DFT results

According to ωB97X-D3(BJ), the protonolysis reaction SiCl(CH3)3(g) + PH3(g) → CH3Si(CH3)2PH2(g) + HCl(g) has a Si-Cl distance (reacting bond in the first reactant) of 2.08 Å, a Si-Cl Mayer bond order (reacting bond in the first reactant) of 1.09, a Hirshfeld charge on the Si in the first reactant of 0.39 e, a H-P distance (reacting bond in the second reactant) of 1.42 Å and a H-P Mayer bond order (reacting bond in the second reactant) of 0.98.

According to ωB97X-D3(BJ), the TS of the gas-phase ligand exchange IrCl3 + SiH3N(CH3)2 → Ir(N(CH3)2)Cl2 + SiH3Cl (via the spin-triplet route) has a Si-Cl distance (forming bond) of 2.15 Å and a Si-Cl Mayer bond order (forming bond) of 0.88.

At the B3LYP-D4/C-PCM level, the second transition state in the aqueous cleavage of the Si-Cl bond of Si(SiH3)3-Cl (a cluster model of silicon after a halogen's etch) by OH⁻ (4 further explicit waters, etchant at 1 mol/L, associative path; at this point: Si-Cl breaks and 2 H transfers) shows a Si-Cl distance (bond to the leaving group) of 2.746 Å and a magnitude of the imaginary frequency of 246 cm-1.

According to ωB97X-D3(BJ), the transition state of the gas-phase ligand exchange Co(tmeda)Cl2 + SiH2I2 → Co(tmeda)ClI + SiH2ClI (quartet path; tmeda: tetramethylethylenediamine) has a Si-Cl distance (forming bond) of 2.24 Å and a Si-Cl Mayer bond order (forming bond) of 0.79.

At the ωB97X-D3(BJ) level, the reactant complex of the gas-phase oxidative addition RuCl2(CO)2 + SiH2Cl2 → Ru(SiH2Cl)Cl3(CO)2 (singlet) shows a Si-Cl distance (bond that the reaction breaks) of 2.07 Å, a Si-Cl Mayer bond order (bond that the reaction breaks) of 1.04, a Ru-Si distance (bond that the reaction forms) of 3.15 Å, a Ru-Si Mayer bond order (bond that the reaction forms) of 0.03, a Ru-Cl distance (bond that the reaction forms) of 2.58 Å and a Ru-Cl Mayer bond order (bond that the reaction forms) of 0.28.

At the ωB97X-D3(BJ) level, the transition state of the gas-phase oxidative addition Cu(hfac) + SiH2Cl2 → Cu(SiH2Cl)(hfac)Cl (triplet path; hfac: hexafluoroacetylacetonate) shows a Si-Cl distance (breaking bond) of 3.31 Å, a Si-Cl Mayer bond order (breaking bond) of 0.07, a Cu-Si distance (forming bond) of 2.84 Å, a Cu-Si Mayer bond order (forming bond) of 0.18, a Cu-Cl distance (forming bond) of 2.13 Å and a Cu-Cl Mayer bond order (forming bond) of 1.00.

At the ωB97X-D3(BJ) level, the transition state of the gas-phase silylation SnCl2 + Si2Cl6 → Sn(SiCl3)Cl + SiCl4 (singlet path) shows a Si-Cl distance (forming bond) of 2.10 Å and a Si-Cl Mayer bond order (forming bond) of 0.99.

At the ωB97X-D3(BJ) level, the entrance-channel complex of the gas-phase NiCl2 + SiH(CH3)3 → NiHCl + SiCl(CH3)3 exchange reaction (triplet electronic state) shows a Si-Cl distance (bond that the reaction forms) of 3.71 Å and a Si-Cl Mayer bond order (bond that the reaction forms) of 0.00.